Calculated properties

compound & space group & theory & remark & highest optical phonon frequency at Γ [cm-1] \\
\hline
BiCu$_2$F$_6$ & C2/m & r2SCAN & without LO-TO splitting & 445 \\
AuSeO$_3$ & P$\bar{1}$ & r2SCAN+rVV10 & without LO-TO splitting & 827 \\
CaAl$_2$SiO$_6$ & Cc & r2SCAN & without LO-TO splitting & 1033 \\
GaPSe$_4$ & P2$_1$/c & r2SCAN+rVV10 & without LO-TO splitting & 467 \\
delta-Ni$_2$Al$_3$ & - & r2SCAN & without LO-TO splitting & 388 \\
ordered GeSe$_{1.5}$S$_{0.5}$ & Cm & r2SCAN+rVV10 & without LO-TO splitting & 409 \\
Cr$_2$Ti$_2$O$_7$ & C2/m & r2SCAN+U & has imaginary modes; without LO-TO splitting & 955 \\
ErAgS$_2$ & I4$_1$md & r2SCAN & without LO-TO splitting & 295 \\
KFeS$_2$ & C2/c & r2SCAN & without LO-TO splitting & 390 \\
Ca$_2$Ti$_3$O$_8$ & C2/m & r2SCAN & without LO-TO splitting & 698 \\
(H$_3$O)BF$_4$ & P$\bar{1}$ & r2SCAN+rVV10 & without LO-TO splitting & 3277 \\
Ba$_3$Sc$_2$Bi$_4$ & C2/m & r2SCAN+rVV10 & without LO-TO splitting & 235 \\
T2-MgAl$_2$C$_2$ & - & r2SCAN & without LO-TO splitting & 658 \\
tetragonal CaTiO$_3$ & - & r2SCAN & has imaginary modes; without LO-TO splitting & 843 \\
gamma-MgAgSb & - & r2SCAN & without LO-TO splitting & 204 \\
CsFeP2O7 & P21/c & r2SCAN+U & without LO-TO splitting & 1235 \\
UO$_2$Br & Cmcm & r2SCAN+rVV10 & without LO-TO splitting & 600 \\
Rb$_2$AgRhCl$_6$ & Fm$\bar{3}$m & r2SCAN+rVV10 & has imaginary modes; without LO-TO splitting & 325 \\
AgWSbO$_6$ & P$\bar{3}$1c & r2SCAN & without LO-TO splitting & 769 \\
SrAgScS$_3$ & P2$_1$/m & r2SCAN & without LO-TO splitting & 306 \\
BaCa$_2$Te$_3$ & P$\bar{3}$m1 & r2SCAN+rVV10 & without LO-TO splitting & 214 \\
HgCd$_2$O$_3$ & R$\bar{3}$m & r2SCAN & without LO-TO splitting & 659 \\
monoclinic Ta$_6$S & - & r2SCAN & without LO-TO splitting & 393 \\
Nd$_2$Mo$_2$O$_7$ & I4$_1$/a & r2SCAN+U & without LO-TO splitting & 699 \\
Ba$_8$As$_5$F & I$\bar{4}$ & r2SCAN+rVV10 & has imaginary modes; without LO-TO splitting & 150 \\
Lu$_3$ScO$_6$ & R$\bar{3}$ & r2SCAN & without LO-TO splitting & 659 \\
Sr$_4$CrTaO$_8$ & Cmmm & r2SCAN+U & without LO-TO splitting & 866 \\
B82-Zr$_2$Al & P6$_3$/mmc & r2SCAN & without LO-TO splitting & 302 \\
Ba$_2$ScGaTe$_5$ & Cmc2$_1$ & r2SCAN+rVV10 & without LO-TO splitting & 239 \\
BaPr$_2$ZnO$_5$ & I4/mcm & r2SCAN & without LO-TO splitting & 643 \\
MgGeN2 & I-42d & r2SCAN & without LO-TO splitting & 756 \\
Re$_2$O$_4$Cl$_5$ & P1 & r2SCAN+rVV10 & without LO-TO splitting & 1065 \\